First-principles data

According to r2SCAN+U, Bi2NiO6 (P42/mnm) has a mean Bader charge on bismuth atoms of 2.63 e, a mean Bader charge on nickel atoms of 1.42 e and a mean Bader charge on oxygen atoms of -1.11 e. At the r2SCAN+rVV10 level, Sr3BiAs (P21/c) shows a mean Bader charge on strontium atoms of 1.36 e, a mean Bader charge on bismuth atoms of -2.03 e and a mean Bader charge on arsenic atoms of -2.06 e. According to r2SCAN+rVV10, RbKCeCl6 (P-31c) has a mean Bader charge on rubidium atoms of 0.89 e, a mean Bader charge on potassium atoms of 0.87 e, a mean Bader charge on cerium atoms of 2.22 e and a mean Bader charge on chlorine atoms of -0.66 e. According to r2SCAN+U, Sr2Ca2Mn3TiO12 (Pm) has a mean Bader charge on strontium atoms of 1.61 e, a mean Bader charge on calcium atoms of 1.62 e, a mean Bader charge on manganese atoms of 2.02 e, a mean Bader charge on titanium atoms of 2.37 e and a mean Bader charge on oxygen atoms of -1.24 e. At the r²SCAN level, Ti4FeRh3 (P4/mmm) shows a mean Bader charge on titanium atoms of 1.38 e, a mean Bader charge on iron atoms of -1.21 e and a mean Bader charge on rhodium atoms of -1.44 e. At the r²SCAN level, La2TaN3 (C2/c) shows a mean Bader charge on lanthanum atoms of 1.71 e, a mean Bader charge on tantalum atoms of 1.77 e and a mean Bader charge on nitrogen atoms of -1.73 e. According to r2SCAN+rVV10, AgTaS3 (P21/m) has a mean Bader charge on silver atoms of 0.40 e, a mean Bader charge on tantalum atoms of 2.11 e and a mean Bader charge on sulfur atoms of -0.84 e. According to r2SCAN+rVV10, double perovskite Cs2NaYbCl6 has a mean Bader charge on cesium atoms of 0.88 e, a mean Bader charge on sodium atoms of 0.88 e, a mean Bader charge on ytterbium atoms of 2.06 e and a mean Bader charge on chlorine atoms of -0.78 e. According to r²SCAN, Y2Be2GeO7 (P-421m) has a mean Bader charge on yttrium atoms of 2.29 e, a mean Bader charge on beryllium atoms of 1.75 e, a mean Bader charge on germanium atoms of 2.49 e and a mean Bader charge on oxygen atoms of -1.51 e. According to r²SCAN, Sr2Ru2GeN (Immm) has a mean Bader charge on strontium atoms of 1.38 e, a mean Bader charge on ruthenium atoms of -0.51 e, a mean Bader charge on germanium atoms of -0.40 e and a mean Bader charge on nitrogen atoms of -1.34 e. At the r2SCAN+rVV10 level, Na4NpSb3Te8 (R-3m) shows a mean Bader charge on sodium atoms of 0.85 e, a mean Bader charge on neptunium atoms of 1.66 e, a mean Bader charge on antimony atoms of 0.73 e and a mean Bader charge on tellurium atoms of -0.90 e. According to r2SCAN+rVV10, FrRbBr2 (R-3m) has a mean Bader charge on francium atoms of 0.84 e, a mean Bader charge on rubidium atoms of 0.84 e and a mean Bader charge on bromine atoms of -0.84 e. At the r²SCAN level, La3Ni4Al2 (C2/m) shows a mean Bader charge on lanthanum atoms of 1.23 e, a mean Bader charge on nickel atoms of -1.36 e and a mean Bader charge on aluminum atoms of 0.88 e. At the r²SCAN level, CuSbOTe (Pbcm) shows a mean Bader charge on copper atoms of 0.22 e, a mean Bader charge on antimony atoms of 1.57 e, a mean Bader charge on oxygen atoms of -1.28 e and a mean Bader charge on tellurium atoms of -0.52 e. At the r2SCAN+U level, Lu3Ni5O12 (Ia-3d) shows a mean Bader charge on lutetium atoms of 2.25 e, a mean Bader charge on nickel atoms of 1.48 e and a mean Bader charge on oxygen atoms of -1.18 e. According to r²SCAN, BaBi2F11 (Ibam) has a mean Bader charge on barium atoms of 1.80 e, a mean Bader charge on bismuth atoms of 2.82 e and a mean Bader charge on fluorine atoms of -0.68 e. According to r²SCAN, CaCd2In (Cmcm) has a mean Bader charge on calcium atoms of 1.38 e, a mean Bader charge on cadmium atoms of -0.41 e and a mean Bader charge on indium atoms of -0.55 e. According to r2SCAN+rVV10, C7H7AsO4 (P21/c) has a mean Bader charge on carbon atoms of 0.16 e, a mean Bader charge on hydrogen atoms of 0.32 e, a mean Bader charge on arsenic atoms of 1.52 e and a mean Bader charge on oxygen atoms of -1.23 e. At the r²SCAN level, Y3Ir2Pd (Cmmm) shows a mean Bader charge on yttrium atoms of 1.68 e, a mean Bader charge on iridium atoms of -1.85 e and a mean Bader charge on palladium atoms of -1.33 e. According to r2SCAN+rVV10, La3SnO (Cmmm) has a mean Bader charge on lanthanum atoms of 1.07 e, a mean Bader charge on tin atoms of -1.77 e and a mean Bader charge on oxygen atoms of -1.45 e. According to r²SCAN, Sc3Pt2Zn (P-3m1) has a mean Bader charge on scandium atoms of 1.62 e, a mean Bader charge on platinum atoms of -2.07 e and a mean Bader charge on zinc atoms of -0.74 e. At the r²SCAN level, CsPbPO4 (Pnma) shows a mean Bader charge on cesium atoms of 0.89 e, a mean Bader charge on lead atoms of 1.44 e, a mean Bader charge on phosphorus atoms of 3.84 e and a mean Bader charge on oxygen atoms of -1.54 e. According to r²SCAN, La2GeO4(CO3) (P-1) has a mean Bader charge on lanthanum atoms of 2.27 e, a mean Bader charge on germanium atoms of 2.42 e, a mean Bader charge on carbon atoms of 2.38 e and a mean Bader charge on oxygen atoms of -1.33 e. At the r²SCAN level, Sc6IrAu5 (Cmmm) shows a mean Bader charge on scandium atoms of 1.66 e, a mean Bader charge on iridium atoms of -2.03 e and a mean Bader charge on gold atoms of -1.58 e.